DFT results

- amorphous InGaZnO4, Zn atom (bonded to 4 O; 3.34 Å from the defect) at an O vacancy holding one H (charge -1; as H on metal; the missing O was bonded to 1 In, 2 Ga and 1 Zn; nearest metals Ga at 2.0 Å, Zn at 2.0 Å, Ga at 2.2 Å, In at 2.4 Å and Zn at 3.3 Å): r2SCAN meta-GGA (remark: such values missed their lab check; a learned potential made the glass; it may ionize in a larger cell; metals trap two of the electrons, and in HSE06 such forms are almost never as stable as charge +1) quadrupole coupling C_Q of ⁶⁷Zn -21.9 MHz, field-gradient asymmetry η 0.68